Calculated properties

Task: estimate the r2SCAN result for α-Al11La3 (011) (top layer half a plane of Al, then Al and La).
Answer: surface energy 1.05 J/m²

Q: What does r2SCAN+rVV10 give for C5H9ErN2O8 (100) (space group C2221) (top layer half a plane of H6C4, then 2 H)?
A: The surface energy is 0.33 J/m².